Calculated properties

scalar-relativistic LDA gives an isolated pair of neutral Y and Re atoms (lowest electronic state found, classical scattering by the repulsive part of the potential, by centre-of-mass energy) (remark: not checked against measurements) a momentum-transfer cross section at 100 eV of 4.74 Å², a momentum-transfer cross section at 300 eV of 3.20 Å², a momentum-transfer cross section at 1000 eV of 1.87 Å² and a momentum-transfer cross section at 3000 eV of 1.04 Å². scalar-relativistic Hartree-Fock predicts that an isolated pair of neutral Na and Cu atoms (lowest electronic state found, classical scattering by the repulsive part of the potential, by centre-of-mass energy) (remark: not checked against measurements) has a momentum-transfer cross section at 100 eV of 2.73 Å², a momentum-transfer cross section at 300 eV of 1.59 Å², a momentum-transfer cross section at 1000 eV of 0.751 Å² and a momentum-transfer cross section at 3000 eV of 0.345 Å². scalar-relativistic CCSD(T) predicts that the barium–iridium neutral-atom pair in isolation (vs. E_cm, classical scattering on the repulsive part of V(r), lowest state found) (remark: not checked against measurements) has a momentum-transfer cross section at 100 eV of 5.58 Å² and a momentum-transfer cross section at 300 eV of 3.81 Å². scalar-relativistic CCSD(T) predicts that the scandium–zirconium neutral-atom pair in isolation (vs. E_cm, classical scattering on the repulsive part of V(r), lowest state found) (remark: not checked against measurements) has a momentum-transfer cross section at 100 eV of 4.06 Å², a momentum-transfer cross section at 300 eV of 2.48 Å² and a momentum-transfer cross section at 1000 eV of 1.30 Å².